1. excess Zr atom in non-crystalline Ru70Ta30, starting positions at the largest voids, after relaxation, mean over sites: DFT (r2SCAN) (remark: this method missed its lab check; a learned potential made the glass; single hops understate the barrier to diffusion) minimum migration energy for one hop 2.02 eV
2. excess Re atom in non-crystalline Ru72B28, starting positions at the largest voids, after relaxation, mean over sites: DFT (r2SCAN) (remark: this method missed its lab check; a learned potential made the glass; single hops understate the barrier to diffusion) minimum migration energy for one hop 1.81 eV
3. excess Bi atom in non-crystalline Ti47N33O20, starting positions at the largest voids, after relaxation, mean over sites: PBEsol on r2SCAN geometries (remark: the same calculation in r2SCAN missed its lab check; a learned potential made the glass; other atoms move most in some hops; single hops understate the barrier to diffusion) minimum migration energy for one hop 2.33 eV, saddle-point energy of the lowest-barrier hop relative to bulk Bi 3.98 eV
4. excess Zr atom in non-crystalline Ti42Si8N50, starting positions at the largest voids, after relaxation, mean over sites: RPBE on r2SCAN geometries (remark: the same calculation in r2SCAN missed its lab check; a learned potential made the glass; other atoms move most in some hops; single hops understate the barrier to diffusion) minimum migration energy for one hop 1.71 eV, saddle-point energy of the lowest-barrier hop relative to bulk Zr 0.41 eV
5. excess Au atom in non-crystalline W36Si14N50, starting positions at the largest voids, after relaxation, mean over sites: DFT (r2SCAN) (remark: this method missed its lab check; a learned potential made the glass; other atoms move most in some hops; the glass settled further at some sites; single hops understate the barrier to diffusion) minimum migration energy for one hop 1.36 eV, saddle-point energy of the lowest-barrier hop relative to bulk Au 2.59 eV
6. excess B atom in non-crystalline Hf41Si11N48, starting positions at the largest voids, after relaxation, mean over sites: DFT (r2SCAN) (remark: this method missed its lab check; a learned potential made the glass; single hops understate the barrier to diffusion) minimum migration energy for one hop 0.84 eV, saddle-point energy of the lowest-barrier hop relative to bulk B 1.40 eV
7. excess Li atom in non-crystalline Ta50N32O18, starting positions at the largest voids, after relaxation, mean over sites: RPBE on r2SCAN geometries (remark: the same calculation in r2SCAN missed its lab check; a learned potential made the glass; the glass settled further at some sites; single hops understate the barrier to diffusion) minimum migration energy for one hop 1.34 eV, saddle-point energy of the lowest-barrier hop relative to bulk Li 0.26 eV